First-principles data

| Compound | Space group | Method | E_f [eV atom⁻¹] | expt. |
|---|---|---|---|---|
| AlCaC2 | P21/m | r2SCAN+rVV10 | -0.23 | - |
| HgCu4S3 | Amm2 | HSEsol | -0.25 | - |
| Li2MnC2O8 | P-1 | r2SCAN+U | -1.65 | - |
| Cu2Ba3O5 | Pmmn | DFT-r2SCAN | -2.06 | - |
| Ga2Ge3Bi5 | P1 | r2SCAN+rVV10 | 0.07 | - |
| BeB2 | P63/mmc | DFT-r2SCAN | 0.14 | BeB2 (phase not stated): formation enthalpy -15.5 kcal/mol (298 K) |
| Nb12Li7O24 | P-1 | DFT-r2SCAN | -2.60 | - |
| BiLi5O | P4/nmm | DFT-r2SCAN | -0.89 | - |
| ReK2Cl2F4 | P42/mnm | DFT-r2SCAN | -2.38 | - |
| PdY2As2 | P63/mmc | DFT-r2SCAN | -1.49 | - |
| Bi2FeW | P-3m1 | r2SCAN+rVV10 | 0.07 | - |
| MgB2O4 | I-4 | DFT-r2SCAN | -2.70 | - |
| Ti2GaSiN5 | C2/c | DFT-r2SCAN | -1.27 | - |
| Fe3ReY2 | R-3m | DFT-r2SCAN | -0.01 | - |
| Au2SbSe3 | P-1 | r2SCAN+rVV10 | -0.10 | - |
| IrLa2CaO6 | C2/c | DFT-r2SCAN | -2.73 | - |
| NbIn5Al | Pm | DFT-r2SCAN | -0.08 | - |
| Zr5O3 | C2/m | DFT-r2SCAN | -2.12 | - |
| Ti3CuLa5O15 | P3c1 | r2SCAN+U | -3.38 | - |
| Nb2SiO7 | C2 | r2SCAN+rVV10 | -2.92 | - |
| BeZnMgO3 | Cc | DFT-r2SCAN | -2.47 | - |
| ZnBiLaO4 | Pca21 | r2SCAN+rVV10 | -2.27 | - |
| α-GeSe | Pnma | r2SCAN+rVV10 | -0.22 | formation enthalpy -50.3 kJ/mol, or -0.261 eV/atom (298.15 K, fluorine combustion calorimetry) |
| AlZnGeN3 | I-42d | DFT-r2SCAN | -0.75 | - |
| CuWSi2 | Cm | DFT-r2SCAN | -0.20 | - |
| InThMo2N5 | R3 | r2SCAN+rVV10 | -0.80 | - |
| MnInO2(BO3) | P3 | r2SCAN+U | -2.14 | - |
| Ba2MnAlN3 | P1 | DFT-r2SCAN | -0.75 | - |
| MoGaZn2O5 | P3m1 | DFT-r2SCAN | -1.76 | - |
| ZnFe6 | C2/m | DFT-r2SCAN | 0.00 | - |
| HfCa4As4 | C2/c | r2SCAN+rVV10 | -1.36 | - |
| B3 CaTe | - | r2SCAN+rVV10 | -1.60 | CaTe (B1, Fm-3m): formation enthalpy -1.366 eV/atom (298.15 K) |